Computed values

DyNpPo4 [No. 44] | r²SCAN+rVV10 | Dy 5d PDOS at EF (states/eV/Dy atom): 0.17 | Np 6d PDOS at EF (states/eV/Np atom): 0.19 | Np 5f PDOS at EF (states/eV/Np atom): 0.54 | Po 6p PDOS at EF (states/eV/Po atom): 0.35